Relaxed structures from a DFT study of these cases:
- an N vacancy with added H near the interface of Al2O3 on Al0.25Ga0.75N(0001)
- an N vacancy near the interface of Al2O3 on Al0.25Ga0.75N(0001)

They can include metastable forms and reference structures, such as a clean host or a free molecule. Learned potentials proposed many of the starting structures, and made any amorphous part.

A periodic cell (Al71Ga56H5N74O79, charge +4), relaxed in r2SCAN:
285
Lattice="11.4785 0 0 -0.4415 11.47 0 -0.3357 -0.4538 23.5157" pbc="T T T"
N 3.485 0.892 0.035
N 5.57 3.177 0.045
N 2.517 3.998 0.129
N 7.834 5.494 0.066
N 0.796 10.092 0.068
N 0.353 1.685 0.206
N 8.715 2.403 0.154
N 10.945 4.793 0.15
N 4.707 6.291 0.196
N 6.914 8.6 0.188
N 6.527 0.169 0.333
N 1.729 7.079 0.273
N 10.037 7.843 0.323
N 3.94 9.336 0.268
N 9.108 10.928 0.324
Al 5.168 1.458 0.733
Ga 2.174 2.179 0.729
Ga 7.343 3.719 0.683
Ga 10.468 2.999 0.753
Ga 4.315 4.468 0.756
Ga 1.219 5.259 0.813
Ga 9.561 6.006 0.812
Ga 6.533 6.769 0.768
Al 3.48 7.572 0.834
Ga 0.35 8.348 0.841
Ga 2.556 10.625 0.764
Ga 10.948 11.338 0.795
Al 8.279 0.721 0.878
Ga 8.664 9.096 0.886
Al 5.663 9.838 0.861
N 5.169 1.386 2.71
N 2.152 2.16 2.728
N 10.512 2.962 2.709
N 7.395 3.718 2.694
N 4.315 4.484 2.73
N 6.522 6.787 2.73
N 3.395 7.546 2.727
N 2.55 10.665 2.747
N 10.947 11.364 2.745
N 8.241 0.675 2.767
N 1.235 5.299 2.766
N 9.609 6.005 2.767
N 0.393 8.295 2.788
N 8.728 9.082 2.809
N 5.664 9.883 2.757
Al 6.513 0.167 3.326
Al 3.439 0.922 3.332
Ga 0.35 1.686 3.332
Ga 8.736 2.469 3.338
Ga 5.641 3.197 3.301
Ga 2.544 3.98 3.32
Ga 7.833 5.496 3.343
Ga 4.754 6.28 3.332
Ga 3.872 9.343 3.316
Ga 10.946 4.738 3.37
Al 1.68 7.038 3.364
Ga 10.07 7.796 3.365
Ga 6.962 8.562 3.382
Ga 0.795 10.099 3.372
Ga 9.168 10.877 3.371
N 6.541 0.152 5.265
N 0.301 1.702 5.31
N 8.792 2.462 5.31
N 5.655 3.209 5.309
N 2.546 3.982 5.29
N 10.932 4.686 5.345
N 7.822 5.525 5.308
N 4.805 6.298 5.305
N 1.67 7.024 5.274
N 10.043 7.817 5.328
N 7.007 8.533 5.346
N 3.852 9.35 5.281
N 0.82 10.103 5.331
N 9.19 10.816 5.337
N 3.417 0.882 5.352
Ga 5.232 1.425 5.798
Ga -0.08 -0.105 5.945
Ga 8.334 0.665 5.89
Ga 2.05 2.23 5.867
Al 10.504 2.946 5.943
Ga 7.449 3.726 5.896
Ga 4.315 4.51 5.863
Ga 1.215 5.254 5.935
Ga 9.615 6.01 5.903
Al 6.545 6.78 5.89
Ga 3.435 7.549 5.895
Ga 0.344 8.303 5.919
Al 8.75 9.063 5.91
Ga 5.645 9.809 5.866
Al 2.545 10.546 5.859
N 4.265 4.49 7.823
N 6.553 6.762 7.791
N 8.778 9.073 7.819
N 5.601 9.799 7.823
N 2.576 10.547 7.803
N -0.023 -0.071 7.925
N 8.343 0.681 7.859
N 2.057 2.226 7.921
N 10.511 2.877 7.874
N 7.469 3.676 7.87
N 1.259 5.207 7.93
N 9.636 5.989 7.86
N 3.441 7.597 7.866
N 0.362 8.296 7.883
Ga 3.374 0.9 7.971
N 5.191 1.42 8.088
Ga 6.628 0.048 8.384
Ga 5.665 3.329 8.373
Ga 4.775 6.294 8.397
Ga 7.002 8.557 8.413
Al 3.882 9.334 8.447
Al 0.333 1.664 8.545
Al 8.767 2.421 8.471
Al 2.575 3.972 8.471
Ga 10.917 4.698 8.496
Ga 7.874 5.502 8.464
Ga 1.685 7.033 8.491
Ga 10.076 7.764 8.495
Ga 0.806 10.059 8.53
Ga 9.236 10.845 8.489
Ga 5.308 1.441 10.321
N 4.794 6.24 10.329
N 6.55 0.075 10.357
N 8.766 2.427 10.379
N 5.604 3.268 10.381
N 2.656 3.976 10.398
N 7.833 5.486 10.425
N 6.976 8.638 10.352
N 3.883 9.383 10.358
N 9.255 10.851 10.446
N 0.33 1.661 10.52
N 10.885 4.662 10.476
N 1.709 7.021 10.48
N 10.08 7.721 10.452
N 0.876 10.019 10.51
Ga 1.212 5.223 10.899
Ga 6.539 6.823 10.947
O 3.468 0.921 10.978
Ga 7.417 3.692 10.96
Al 4.379 4.549 10.987
Ga 3.518 7.537 10.957
Ga 8.775 9.07 11
Al 5.647 9.826 10.96
Ga 8.325 0.624 11.078
Al 10.446 2.917 11.066
Ga -0.04 -0.214 11.211
Ga 1.96 2.389 11.178
Ga 9.56 5.975 11.18
Ga 0.33 8.209 11.168
Al 2.546 10.36 11.197
H 3.532 0.78 11.965
H 8.223 0.594 12.603
O 1.096 5.022 12.733
O 6.645 7.261 12.719
O 5.419 9.849 12.696
O 7.24 3.374 12.81
O 4.689 4.719 12.761
O 3.893 7.482 12.766
O 9.098 8.931 12.819
O 10.373 2.989 12.897
O 2.7 10.819 12.927
O 1.906 2.485 13.026
O 9.074 6.059 13.031
O -0.185 10.715 12.992
O 0.242 7.865 13.076
Al 8.201 7.61 13.56
Al 0.428 3.643 13.734
Al 5.39 8.233 13.687
Al 8.726 2.878 13.782
Al 5.746 3.697 13.844
Al 3.935 6.055 13.806
Al 4.292 10.673 13.798
Al 0.801 6.373 13.851
Al 10.581 9.193 13.983
Al 1.531 -0.271 14.274
O 5.425 0.605 14.607
O 8.601 1.297 14.593
Al 2.714 2.486 14.652
O -0.308 5.189 14.707
O 2.385 6.174 14.668
O 6.983 8.521 14.723
Al 9.336 5.686 14.836
O 4.156 3.587 14.877
O 5.115 6.715 14.895
O 4.362 9.31 14.873
O 0.325 0.845 15.035
O 9.653 7.576 14.988
O 2.925 0.773 15.117
O 9.015 3.946 15.098
O 0.71 9.673 15.145
O 9.425 10.208 15.098
O 6.667 3.001 15.179
Al 10.069 0.466 15.266
O 1.244 3.205 15.332
Al 6.955 1.121 15.392
O 7.516 5.851 15.496
Al 7.949 9.566 15.822
Al 6.507 7.232 16.027
Al 4.406 0.801 16.335
Al 7.507 4.191 16.268
O 7.158 11.03 16.331
Al 2.367 6.441 16.438
Al -0.197 4.965 16.539
Al 0.508 1.917 16.585
Al 4.051 9.072 16.568
Al 4.375 3.951 16.675
O 2.534 8.178 16.685
O 10.238 1.34 16.763
O 9.692 5.762 16.835
O 0.701 6.391 16.813
Al 0.965 9.121 16.803
Al 9.626 7.551 16.939
O 6.055 1.336 16.972
O 7.956 8.192 16.954
O 3.74 2.349 17.096
O 5.298 7.941 17.21
O 5.943 4.505 17.298
O 3.228 5.176 17.294
O 10.76 8.861 17.321
O 3.922 10.707 17.255
O -0.131 3.458 17.429
O 8.491 3.776 17.714
Al 7.084 0.302 17.893
O 1.465 1.328 17.992
Al 9.516 2.4 17.952
O 1.549 9.824 18.376
O 8.416 1.118 18.612
Al 9.046 5.321 18.632
Al 3.251 2.268 18.825
O 9.694 7.167 18.879
Al 5.053 7.607 18.951
Al 10.249 9.253 19.018
Al 1.499 -0.067 19.119
O 5.857 10.723 19.063
O 2.082 3.62 19.196
Al 5.869 4.592 19.156
O 3.726 8.76 19.232
O 8.642 10.063 19.188
Al 4.048 10.596 19.221
O -0.661 10.964 19.212
Al 0.262 3.393 19.309
Al 2.896 5.252 19.281
O 4.612 5.951 19.331
O 1.666 6.593 19.336
O 3.374 0.554 19.445
O 10.508 2.117 19.414
O 10.69 4.904 19.354
Al 9.798 0.418 19.546
O 4.759 3.205 19.507
Al 1.935 8.393 19.541
O 7.519 5.168 19.616
Al -0.192 6.611 19.708
Al 7.074 9.644 19.729
O 6.486 8.039 19.798
O 0.107 8.45 19.965
O 1.573 -0.33 21.03
O 6.702 2.022 21.208
O 0.512 3.542 21.198
O 3.007 5.053 21.184
O 3.96 10.55 21.187
O 9.274 0.554 21.275
O 3.382 2.215 21.426
Al 5.204 2.848 21.432
O 5.768 4.683 21.385
O 10.771 6.262 21.44
O 2.041 8.598 21.353
O 8.937 3.783 21.467
Al 7.58 5.062 21.542
O 7.205 9.708 21.497
Al 3.163 0.389 21.569
O 7.994 6.86 21.617
O 4.806 7.578 21.594
O 9.995 9.207 21.607
Al 0.462 9.531 21.637
Al 8.318 2.054 21.771
Al 2.207 3.562 21.76
Al 10.583 4.457 21.785
Al 4.445 5.83 21.84
Al 6.608 8.014 21.752
Al 3.659 8.941 21.916
Al 9.607 7.466 22.011
Al 8.728 10.417 22.017
H 0.018 1.21 22.699
H 6.22 -0.302 22.822
H 1.364 6.641 22.767

A periodic cell (Al71Ga56H5N74O79, charge +4), relaxed in r2SCAN:
285
Lattice="11.4785 0 0 -0.4415 11.47 0 -0.3357 -0.4538 23.5157" pbc="T T T"
N 3.484 0.89 0.028
N 5.569 3.172 0.035
N 2.516 3.988 0.081
N 7.843 5.484 0.076
N 0.791 10.085 0.075
N 0.352 1.674 0.21
N 8.722 2.398 0.177
N 10.955 4.771 0.179
N 4.71 6.286 0.224
N 6.917 8.592 0.196
N 6.532 0.161 0.333
N 1.735 7.069 0.279
N 10.049 7.827 0.307
N 3.944 9.332 0.274
N 9.112 10.921 0.323
Al 5.172 1.448 0.737
Ga 2.173 2.178 0.727
Ga 7.345 3.711 0.708
Ga 10.475 2.978 0.791
Ga 4.307 4.456 0.76
Ga 1.239 5.245 0.823
Ga 9.569 5.998 0.831
Ga 6.541 6.762 0.788
Ga 2.558 10.62 0.773
Ga 10.95 11.331 0.813
Al 8.281 0.71 0.893
Al 3.483 7.571 0.856
Ga 0.355 8.339 0.851
Ga 8.673 9.086 0.889
Al 5.666 9.833 0.875
N 5.177 1.377 2.69
N 2.158 2.154 2.712
N 10.52 2.948 2.732
N 7.4 3.707 2.702
N 4.317 4.469 2.726
N 6.532 6.776 2.741
N 3.402 7.54 2.741
N 2.556 10.655 2.739
N 8.249 0.664 2.774
N 1.248 5.285 2.77
N 9.618 5.995 2.777
N 0.4 8.285 2.793
N 8.74 9.07 2.809
N 5.67 9.874 2.765
N 10.955 11.354 2.756
Al 6.514 0.165 3.341
Al 3.449 0.916 3.338
Ga 5.642 3.178 3.32
Ga 2.553 3.96 3.341
Ga 4.76 6.264 3.34
Ga 3.877 9.341 3.335
Ga 0.369 1.675 3.355
Ga 8.741 2.456 3.359
Ga 10.957 4.727 3.385
Ga 7.84 5.483 3.36
Al 1.688 7.027 3.375
Ga 10.079 7.788 3.381
Ga 6.971 8.554 3.393
Ga 0.808 10.091 3.388
Ga 9.175 10.867 3.385
N 6.547 0.149 5.26
N 3.425 0.871 5.292
N 0.324 1.693 5.325
N 8.803 2.451 5.326
N 5.663 3.19 5.303
N 2.556 3.958 5.305
N 7.833 5.51 5.32
N 4.816 6.283 5.309
N 1.678 7.008 5.279
N 10.057 7.805 5.34
N 3.86 9.345 5.296
N 0.836 10.093 5.344
N 9.202 10.806 5.346
N 10.942 4.675 5.355
N 7.024 8.52 5.353
Ga 8.333 0.651 5.899
Ga 5.213 1.404 5.87
Ga 2.094 2.184 5.907
Ga 7.446 3.707 5.907
Ga 4.329 4.489 5.869
Ga 1.229 5.235 5.943
Ga 9.625 5.998 5.916
Al 6.554 6.767 5.896
Ga 3.445 7.537 5.896
Ga 0.363 8.294 5.93
Al 8.765 9.054 5.921
Ga 5.663 9.811 5.862
Al 2.564 10.573 5.882
Ga -0.067 -0.112 5.955
Al 10.521 2.931 5.954
N 4.28 4.468 7.832
N 6.565 6.749 7.799
N 8.802 9.066 7.83
N 5.633 9.796 7.819
N 2.595 10.539 7.809
N -0.01 -0.078 7.938
N 8.356 0.667 7.873
N 5.213 1.406 7.921
N 2.074 2.208 7.934
N 10.522 2.866 7.89
N 7.471 3.66 7.888
N 1.263 5.196 7.935
N 9.643 5.978 7.873
N 3.454 7.567 7.866
N 0.379 8.279 7.898
Ga 3.39 0.875 8.248
Ga 6.609 0.077 8.369
Ga 5.66 3.261 8.365
Ga 4.79 6.266 8.402
Ga 7.022 8.549 8.404
Al 3.911 9.31 8.405
Al 8.776 2.406 8.476
Al 2.581 3.961 8.465
Ga 10.926 4.687 8.504
Ga 7.881 5.484 8.471
Ga 1.699 7.011 8.504
Ga 10.092 7.752 8.506
Ga 0.823 10.048 8.524
Ga 9.253 10.841 8.504
Al 0.351 1.659 8.556
O 3.436 0.81 10.295
N 4.806 6.222 10.342
N 7.017 8.616 10.346
N 3.942 9.352 10.309
N 6.554 0.081 10.356
N 8.779 2.413 10.387
N 5.582 3.223 10.389
N 2.654 3.969 10.399
N 7.845 5.466 10.442
Ga 5.272 1.4 10.46
N 10.883 4.652 10.487
N 1.723 6.984 10.51
N 10.111 7.716 10.467
N 0.926 10.025 10.525
N 9.298 10.85 10.472
N 0.37 1.66 10.575
Ga 7.407 3.665 10.939
Ga 1.209 5.173 10.926
Ga 6.552 6.808 10.941
Ga 3.53 7.547 10.933
Al 5.689 9.807 10.916
Al 2.664 10.528 10.945
Ga 2.136 2.25 11.045
Al 4.368 4.531 10.991
Ga 8.808 9.066 10.995
Ga 8.343 0.614 11.08
Al 10.459 2.909 11.079
Ga 9.572 5.974 11.19
Ga 0.376 8.219 11.169
Ga -0.425 11.248 11.252
H 8.218 0.572 12.604
H 3.189 0.594 12.722
O 2.825 1.97 12.728
O 6.65 7.232 12.724
O 5.542 9.835 12.665
O 3.023 11.038 12.653
O 7.152 3.345 12.787
O 4.637 4.72 12.789
O 0.985 4.951 12.782
O 3.904 7.522 12.752
O 9.101 8.948 12.827
O 10.255 3.028 12.913
O 9.113 6.084 13.073
O 0.229 7.857 13.076
O -0.105 10.718 13.074
Al 8.195 7.625 13.55
Al 5.405 8.248 13.653
Al 4.449 10.73 13.718
Al 8.602 2.916 13.805
Al 5.652 3.618 13.821
Al 3.944 6.097 13.779
Al 0.811 6.393 13.845
Al 0.076 3.841 13.871
Al 10.546 9.166 14.02
Al 2.748 2.356 14.436
Al 0.921 11.121 14.549
O 5.398 0.68 14.6
O 8.523 1.323 14.593
O 2.389 6.171 14.643
O 6.962 8.538 14.711
O 4.386 9.386 14.815
O 1.192 2.991 14.915
O 4.126 3.461 14.901
O -0.291 5.319 14.875
Al 9.322 5.759 14.907
O 5.082 6.759 14.904
O 9.595 7.648 15.021
O 2.847 0.664 15.133
O 9 4.015 15.075
O 9.36 10.254 15.107
O 6.673 3.042 15.156
O 0.618 9.515 15.215
O 0.213 0.726 15.259
Al 9.937 0.511 15.363
Al 6.906 1.173 15.412
O 7.494 5.908 15.548
Al 7.891 9.603 15.802
Al 6.465 7.277 16.026
Al 7.445 4.248 16.253
O 7.121 11.073 16.335
Al 4.334 0.811 16.368
Al 2.419 6.502 16.395
Al 4.076 9.131 16.512
Al 0.466 1.967 16.582
O 2.618 8.211 16.639
O 10.107 1.629 16.709
Al 4.284 3.906 16.678
Al -0.184 5.225 16.803
O 0.707 6.741 16.787
O 9.648 5.88 16.863
Al 0.887 8.84 16.85
O 6.009 1.373 16.982
Al 9.511 7.658 16.985
O 7.863 8.27 16.979
O 3.68 2.319 17.193
O 5.28 7.986 17.21
O 0.257 3.619 17.285
O 5.871 4.481 17.28
O 3.143 5.17 17.264
O 3.933 10.72 17.266
O 10.65 8.92 17.392
O 8.454 3.875 17.697
Al 7.001 0.295 17.899
O 1.303 1.335 18.032
Al 9.294 2.418 18.007
O 1.497 9.749 18.364
O 8.331 1.101 18.649
Al 9.014 5.402 18.644
Al 5.037 7.621 18.944
Al 3.37 2.281 18.976
O 9.623 7.202 18.951
Al 1.475 -0.094 19.084
Al 5.87 4.603 19.143
O 10.797 4.988 19.06
Al 10.209 9.274 19.104
O 5.82 10.716 19.081
Al 0.329 3.372 19.184
O 8.608 10.104 19.214
Al 4.021 10.574 19.237
O 10.437 2.215 19.328
O 2.164 3.611 19.268
Al 2.89 5.281 19.295
O 4.606 5.948 19.28
O 1.653 6.6 19.328
O 3.708 8.752 19.267
O -0.69 10.982 19.272
O 3.339 0.52 19.408
Al 9.78 0.45 19.558
O 4.859 3.18 19.553
O 7.509 5.178 19.63
Al 1.926 8.397 19.572
Al -0.205 6.628 19.716
Al 7.049 9.652 19.745
O 6.471 8.043 19.799
O 0.093 8.435 19.999
O 1.573 -0.354 21.027
O 0.486 3.566 21.12
O 6.725 2.011 21.235
O 3.012 5.084 21.188
O 3.944 10.547 21.191
O 9.294 0.576 21.287
O 3.38 2.202 21.358
O 5.766 4.698 21.411
O 10.706 6.182 21.386
O 2.033 8.58 21.378
Al 5.24 2.851 21.482
O 8.944 3.781 21.458
O 7.188 9.715 21.509
Al 3.144 0.373 21.588
Al 7.574 5.063 21.57
O 7.975 6.858 21.623
O 4.802 7.57 21.599
O 9.971 9.195 21.585
Al 2.194 3.569 21.698
Al 0.462 9.528 21.661
Al 8.328 2.056 21.81
Al 10.583 4.408 21.843
Al 6.598 8.015 21.768
Al 4.445 5.832 21.885
Al 3.656 8.934 21.928
Al 9.595 7.443 21.998
Al 8.721 10.421 22.018
H 0.002 1.195 22.704
H 6.231 -0.316 22.822
H 1.389 6.635 22.773

A periodic cell (Al71Ga56H5N74O79, charge +4), relaxed in r2SCAN:
285
Lattice="11.4785 0 0 -0.4415 11.47 0 -0.3357 -0.4538 23.5157" pbc="T T T"
N 3.51 0.912 0.027
N 2.542 3.994 0.116
N 7.837 5.481 0.058
N 4.721 6.282 0.147
N 0.807 10.1 0.056
N 0.368 1.684 0.212
N 8.731 2.4 0.171
N 5.611 3.174 0.183
N 10.958 4.788 0.17
N 6.929 8.6 0.192
N 6.541 0.169 0.345
N 1.743 7.076 0.265
N 10.053 7.843 0.308
N 3.958 9.348 0.253
N 9.125 10.928 0.326
Ga 2.186 2.181 0.746
Al 5.179 1.43 0.803
Ga 10.488 2.99 0.779
Ga 7.404 3.724 0.77
Ga 4.311 4.495 0.8
Ga 1.239 5.256 0.822
Ga 9.572 6.013 0.819
Ga 6.536 6.77 0.766
Al 3.499 7.576 0.816
Ga 0.365 8.351 0.839
Ga 2.57 10.631 0.758
Ga 10.963 11.338 0.81
Al 8.293 0.713 0.898
Ga 8.68 9.093 0.892
Al 5.676 9.835 0.874
N 5.176 1.376 2.728
N 2.161 2.158 2.726
N 10.521 2.954 2.727
N 7.411 3.715 2.737
N 6.527 6.78 2.727
N 3.408 7.543 2.713
N 2.557 10.662 2.73
N 8.246 0.67 2.78
N 4.319 4.483 2.75
N 1.247 5.29 2.769
N 9.613 6.002 2.768
N 0.402 8.292 2.784
N 8.735 9.076 2.812
N 5.669 9.88 2.764
N 10.955 11.36 2.755
Ga 5.643 3.185 3.339
Ga 3.873 9.344 3.328
Al 6.515 0.162 3.361
Al 3.443 0.915 3.358
Ga 0.367 1.681 3.358
Ga 8.749 2.455 3.374
Ga 2.549 3.967 3.353
Ga 10.953 4.736 3.382
Ga 7.839 5.5 3.372
Ga 4.759 6.281 3.352
Al 1.692 7.034 3.365
Ga 10.08 7.794 3.375
Ga 6.965 8.557 3.392
Ga 0.81 10.096 3.383
Ga 9.173 10.871 3.387
N 6.532 0.151 5.279
N 3.413 0.873 5.306
N 0.312 1.697 5.329
N 8.793 2.452 5.334
N 5.652 3.192 5.318
N 2.547 3.959 5.315
N 7.821 5.518 5.327
N 4.803 6.291 5.316
N 1.673 7.013 5.272
N 10.045 7.81 5.333
N 3.845 9.352 5.29
N 0.829 10.097 5.339
N 9.184 10.809 5.346
N 10.933 4.681 5.352
N 7.002 8.525 5.352
Ga 8.317 0.654 5.913
Ga 5.198 1.407 5.889
Ga 2.083 2.184 5.914
Ga 7.436 3.712 5.917
Ga 4.321 4.495 5.883
Ga 1.221 5.241 5.944
Ga 9.616 6.003 5.919
Al 6.539 6.775 5.908
Ga 3.433 7.55 5.906
Ga 0.352 8.297 5.922
Al 8.746 9.054 5.917
Ga 5.64 9.812 5.882
Al 2.552 10.576 5.892
Ga -0.524 11.354 5.948
Al 10.508 2.938 5.955
N 4.269 4.47 7.844
N 6.542 6.755 7.804
N 8.765 9.059 7.822
N 5.592 9.8 7.84
N 2.572 10.552 7.822
N -0.044 -0.091 7.92
N 8.322 0.673 7.883
N 10.497 2.872 7.883
N 7.453 3.663 7.892
N 1.256 5.195 7.937
N 9.628 5.977 7.874
N 3.436 7.585 7.871
N 0.357 8.281 7.883
N 5.179 1.409 7.959
N 2.052 2.202 7.952
Ga 3.364 0.874 8.275
Ga 6.578 0.076 8.398
Ga 5.649 3.265 8.393
Ga 4.764 6.278 8.413
Ga 6.986 8.555 8.42
Al 0.309 1.644 8.529
Al 8.754 2.412 8.488
Al 2.572 3.957 8.469
Ga 10.916 4.689 8.505
Ga 7.859 5.489 8.472
Ga 1.683 7.023 8.5
Ga 10.07 7.758 8.496
Al 3.869 9.324 8.46
Ga 0.801 10.047 8.525
Ga 9.214 10.832 8.49
N 4.769 6.23 10.344
N 6.511 0.08 10.381
N 8.762 2.421 10.404
N 5.586 3.223 10.413
N 2.654 3.942 10.408
N 7.821 5.476 10.433
N 6.958 8.625 10.36
N 3.86 9.381 10.367
N 9.222 10.831 10.447
O 3.383 0.848 10.522
Ga 5.241 1.407 10.508
N 0.298 1.626 10.498
N 10.89 4.653 10.491
N 1.701 7.001 10.485
N 10.079 7.724 10.45
N 0.875 10.021 10.498
Ga 1.222 5.197 10.906
Ga 6.515 6.811 10.945
Ga 2.021 2.254 10.998
Ga 7.405 3.682 10.976
Al 4.37 4.534 11.002
Ga 3.496 7.546 10.989
Ga 8.754 9.05 11.003
Al 5.62 9.81 10.956
Ga 8.305 0.613 11.08
Al 10.455 2.906 11.069
Al 2.559 10.512 11.135
Ga 9.559 5.979 11.159
Ga 0.345 8.221 11.152
Ga -0.505 11.214 11.181
H 8.197 0.577 12.606
O 6.592 7.239 12.721
O 5.379 9.83 12.692
O 7.254 3.419 12.847
O 4.679 4.689 12.772
O 1.165 5.033 12.756
O 3.848 7.418 12.802
O 9.051 8.902 12.827
O 1.749 2.417 12.93
O 10.394 3.012 12.912
O 2.636 10.808 12.903
O 9.087 6.076 13.007
O -0.217 10.689 12.982
O 0.235 7.873 13.063
H 1.209 1.653 13.211
Al 8.132 7.585 13.56
Al 5.33 8.216 13.69
Al 8.745 2.905 13.783
Al 0.428 3.721 13.751
Al 0.835 6.412 13.839
Al 4.235 10.685 13.75
Al 5.78 3.789 13.91
Al 3.915 5.986 13.873
Al 10.538 9.154 13.973
Al 1.139 11.108 14.228
O 5.441 0.585 14.608
O 8.607 1.319 14.58
O -0.279 5.225 14.719
O 2.359 6.192 14.727
O 6.944 8.528 14.722
Al 9.368 5.723 14.778
O 0.336 0.847 14.936
O 5.097 6.728 14.912
O 4.296 9.33 14.857
O 4.228 3.809 14.995
O 9.7 7.59 14.993
O 2.94 0.731 15.073
Al 2.901 2.547 15.127
O 9.074 3.973 15.098
O 9.397 10.195 15.088
Al 10.072 0.445 15.198
O 6.706 3.031 15.228
O 0.702 9.655 15.159
O 1.272 3.183 15.305
O 7.549 5.894 15.335
Al 6.963 1.154 15.389
Al 7.908 9.573 15.812
Al 6.493 7.199 16.02
Al 7.587 4.272 16.243
Al 4.449 0.69 16.262
O 7.138 11.056 16.325
Al 0.464 1.895 16.52
Al 2.318 6.439 16.488
Al 4.031 9.041 16.547
Al -0.264 4.976 16.565
O 10.242 1.28 16.727
O 2.503 8.174 16.722
O 3.629 2.326 16.822
O 9.629 5.781 16.838
Al 0.954 9.144 16.824
Al 4.506 3.991 16.94
O 0.659 6.364 16.906
Al 9.626 7.576 16.931
O 7.947 8.186 16.937
O 6.004 1.349 16.982
O 5.296 7.956 17.207
O 6.09 4.785 17.261
O 3.238 5.224 17.328
O 10.755 8.884 17.341
O 3.925 10.675 17.25
O -0.186 3.423 17.375
O 8.502 3.774 17.717
Al 7.074 0.324 17.886
O 1.48 1.306 17.904
Al 9.539 2.393 17.906
O 1.563 9.841 18.389
O 8.419 1.133 18.59
Al 3.075 2.247 18.58
Al 9.044 5.337 18.639
O 4.536 3.488 18.82
O 9.704 7.182 18.891
Al 5.07 7.657 18.95
Al 10.246 9.242 19.048
Al 1.502 -0.065 19.121
O 2.004 3.59 19.137
Al 5.885 4.688 19.144
O 5.856 10.754 19.065
Al 2.951 5.19 19.231
O 3.74 8.79 19.247
O 8.643 10.083 19.188
Al 4.04 10.627 19.202
O -0.652 10.966 19.232
Al 0.224 3.408 19.318
O 10.699 4.914 19.306
O 3.376 0.626 19.379
O 10.521 2.101 19.384
O 4.644 6.022 19.407
O 1.708 6.578 19.352
Al 9.793 0.416 19.534
Al 1.961 8.381 19.541
O 7.54 5.17 19.65
Al -0.155 6.607 19.689
Al 7.074 9.68 19.74
O 6.511 8.067 19.796
O 0.134 8.446 19.965
O 1.613 -0.286 21.022
O 3.021 5.023 21.13
O 6.7 2.026 21.235
O 0.528 3.54 21.201
O 3.969 10.591 21.158
O 9.276 0.56 21.268
O 5.738 4.578 21.325
O 2.064 8.627 21.349
O 3.55 2.278 21.421
O 10.776 6.242 21.422
O 8.962 3.77 21.471
Al 7.596 5.043 21.549
O 7.21 9.727 21.508
Al 3.209 0.436 21.566
O 7.995 6.852 21.623
O 4.828 7.596 21.599
O 10.001 9.208 21.58
Al 0.49 9.552 21.63
Al 2.245 3.558 21.748
Al 8.336 2.051 21.79
Al 5.293 2.81 21.817
Al 10.604 4.45 21.82
Al 4.448 5.834 21.767
Al 6.625 8.026 21.76
Al 3.684 8.97 21.902
Al 9.62 7.459 21.995
Al 8.743 10.421 22.022
H 0.03 1.211 22.706
H 6.228 -0.301 22.835
H 1.37 6.633 22.759
